1. tetragonal Sc2SnSbTe2(101) surface in P-4m2, tetragonal: r²SCAN+rVV10 surface formation energy 0.64 J m⁻²
2. Ti3InN in Cmcm, (001) surface: r2SCAN surface formation energy 1.87 J m⁻²
3. TlTe3 in Im-3m, (310) surface: r²SCAN+rVV10 surface formation energy 0.22 J m⁻²
4. Ba2CdTaO6 in Fm-3m, (311) surface: r2SCAN (remark: perhaps lowered by a distortion) surface formation energy 0.93 J m⁻²
5. trigonal Sc2O2Te(01-11) surface in P-3m1, trigonal: r2SCAN surface formation energy 0.39 J m⁻²
6. cubic Ba4Mo6O19(211) surface in I23, cubic: r2SCAN (remark: may be polar) surface formation energy 0.73 J m⁻²
7. Fe2Ni in I4/mmm, (105) surface: r2SCAN surface formation energy 2.33 J m⁻²
8. hexagonal Pd2Be17(10-11) surface in P-6m2, hexagonal: r2SCAN surface formation energy 1.79 J m⁻²
9. hexagonal AcCdIn(0001) surface in P63mc, hexagonal: r²SCAN+rVV10 surface formation energy 1.11 J m⁻²
10. orthorhombic LiMgGa(210) surface in Pnma, orthorhombic: r2SCAN surface formation energy 0.65 J m⁻²
11. rhombohedral MgMo3Te4I4(11-20) surface in R3m, rhombohedral: r²SCAN+rVV10 surface formation energy 0.51 J m⁻²
12. trigonal LaBi2Te4I(0001) surface in P3m1, trigonal: r²SCAN+rVV10 surface formation energy 0.12 J m⁻²
13. tetragonal ordered Mg0.5Hg0.5SnP2(101) surface in I-4, tetragonal: r²SCAN+rVV10 (remark: may be polar) surface formation energy 0.88 J m⁻²
14. Ba3CaMg5Bi6 in P31m, (21-31) surface: r2SCAN surface formation energy 0.44 J m⁻²
15. YRu3B2 in P6/mmm, (21-30) surface: r²SCAN+rVV10 surface formation energy 2.69 J m⁻²
16. orthorhombic HfZrO(111) surface in Cmmm, orthorhombic: r2SCAN surface formation energy 1.93 J m⁻²
17. tetragonal V2C (divanadium carbide) in P42/mnm, tetragonal, (110) surface: r2SCAN surface formation energy 2.99 J m⁻²
18. tetragonal TiIrPt6BeSi(114) surface in I4mm, tetragonal: r2SCAN surface formation energy 2.10 J m⁻²
19. hexagonal Sc3Os3BeGe2(10-10) surface in P-62m, hexagonal: r2SCAN surface formation energy 2.02 J m⁻²
20. cubic Ni3MnO4(100) surface in Pm-3m, cubic: r²SCAN+U surface formation energy 0.97 J m⁻²
21. cubic Ru2NbGe(110) surface in Fm-3m, cubic: PBEsol surface formation energy 1.49 J m⁻²
22. alpha-SnS in Pnma, (011) surface: r²SCAN+rVV10 surface formation energy 0.41 J m⁻²
23. monoclinic NaV2Te4(20-1) surface in C2/m, monoclinic: PBEsol surface formation energy 0.31 J m⁻²
24. LuMgHf2N4 in Imma, (110) surface: r2SCAN surface formation energy 1.44 J m⁻²